Simulation summary

When α-cristobalite SiO2(101), reconstructed and bearing NH2, with 4.9 NH2 nm⁻² replaced by F (periodic surface cell, 1.63 nm² in area) is calculated with rev-vdW-DF2//r²SCAN+rVV10 (remark: a rebuilt layer, which a real surface needn't reach; the surface is metastable, as it has a lower form), the vacuum level shift relative to the unmodified surface, referenced to the electrostatic potential deep in the slab is 2.05 eV.
When the GaN(10-10) surface carrying 2.0 adsorbed hydrogen atoms per nm², with no adsorbates beforehand (periodic surface cell, 0.99 nm² in area) is calculated with RPBE//r²SCAN+rVV10, the vacuum level shift relative to the unmodified surface, referenced to the electrostatic potential deep in the slab is -0.03 eV.
We ran RPBE//r²SCAN+rVV10 on β-phase Si3N4(10-10) with 4.5 NH2 and 4.5 NH per nm² and 1.5 HF per nm² adsorbed on it (periodic surface cell, 1.32 nm² in area) and found that its vacuum level shift relative to the unmodified surface, referenced to the electrostatic potential deep in the slab is 0.19 eV.
We ran rev-vdW-DF2//r²SCAN+rVV10 on the H-covered 4H-SiC(000-1) face (H:C = 1:1 in the top layer) after 9.2 H per nm² are replaced by F (periodic surface cell, 0.98 nm² in area) (remark: a rebuilt layer, which a real surface needn't reach; on the hexagonally stacked one of this polytype's two terraces; r2SCAN+rVV10 missed its lab check on level shifts; this coverage is unstable against its neighbours, or a lower structure was missed) and found that its vacuum level shift relative to the unmodified surface, referenced to the electrostatic potential deep in the slab is 3.57 eV.
We ran RPBE//r²SCAN+rVV10 on fluorinated monoclinic ZrO2(001) with a bridging F coverage of 7.5 per nm², in which 5.6 O per nm² have been replaced by 2 F each (periodic surface cell, 1.07 nm² in area) and found that its vacuum level shift relative to the unmodified surface, referenced to the electrostatic potential deep in the slab is 1.16 eV.
We ran HSE06//r²SCAN+rVV10 on initially bare Si0.5Ge0.5(100), with buckled dimers (p(2×2)), after adsorbing 0.8 O per nm² (1.23 nm² cell) (remark: a rebuilt layer, which a real surface needn't reach; one random arrangement of the alloy; r2SCAN+rVV10 missed its lab check on level shifts) and found that its vacuum level shift relative to the unmodified surface, referenced to the electrostatic potential deep in the slab is 0.01 eV.
When a rearranged surface-fluorinated m-HfO2(-111) slab bearing F, with HF adsorbed at an areal density of 1.5 nm⁻² (periodic surface cell, 1.31 nm² in area) is calculated with r²SCAN+rVV10 (remark: a rebuilt layer, which a real surface needn't reach), the vacuum level shift relative to the unmodified surface, referenced to the electrostatic potential deep in the slab is -0.28 eV.
We ran rev-vdW-DF2//r²SCAN+rVV10 on SrO-terminated tetragonal SrTiO3 (001), originally clean, after adsorbing 9.9 HBr per square nanometre (periodic surface cell, 1.21 nm² in area) (remark: a lower structure may exist; a rebuilt layer, which a real surface needn't reach) and found that its vacuum level shift relative to the unmodified surface, referenced to the electrostatic potential deep in the slab is 4.21 eV.
When restructured a-Al2O3 with OH groups after adsorption of 3.6 HF molecules per nm² (periodic surface cell, 1.11 nm² in area) is calculated with RPBE//r²SCAN+rVV10 (remark: a rebuilt layer, which a real surface needn't reach; one patch of a glass that a learned potential made), the vacuum level shift relative to the unmodified surface, referenced to the electrostatic potential deep in the slab is 0.84 eV.
We ran rev-vdW-DF2//r²SCAN+rVV10 on monolayer MoS2 with F_S substitutions at a density of 1.4 nm⁻² (periodic surface cell, 1.40 nm² in area) and found that its vacuum level shift relative to the unmodified surface, referenced to the electrostatic potential deep in the slab is 0.04 eV.
We ran RPBE//r²SCAN+rVV10 on Br-covered Si(111) at 10.4 Br atoms/nm², starting from the clean (2×2) reconstruction with adatoms and rest atoms (periodic surface cell, 1.53 nm² in area) (remark: a rebuilt layer, which a real surface needn't reach; r2SCAN+rVV10 missed its lab check on level shifts) and found that its vacuum level shift relative to the unmodified surface, referenced to the electrostatic potential deep in the slab is 0.71 eV.
When a rearranged form of fluorinated wurtzite ZnO(10-10), with F, after adsorbing 3.0 HF per nm² (1.34 nm² cell) is calculated with HSE06//r²SCAN+rVV10 (remark: a rebuilt layer, which a real surface needn't reach), the vacuum level shift relative to the unmodified surface, referenced to the electrostatic potential deep in the slab is -0.65 eV.
When diamond(100)-(2×1), with one H on each dimer atom, after replacing 15.8 H per nm² by F (periodic surface cell, 1.01 nm² in area) is calculated with rev-vdW-DF2//r²SCAN+rVV10 (remark: r2SCAN+rVV10 missed its lab check on level shifts), the vacuum level shift relative to the unmodified surface, referenced to the electrostatic potential deep in the slab is 4.03 eV.
We ran HSE06//r²SCAN+rVV10 on partially Cl-substituted Ge(110):H (one H per top Ge atom, 4.4 H nm⁻² exchanged for Cl) (periodic surface cell, 1.36 nm² in area) (remark: r2SCAN+rVV10 missed its lab check on level shifts) and found that its vacuum level shift relative to the unmodified surface, referenced to the electrostatic potential deep in the slab is 1.20 eV.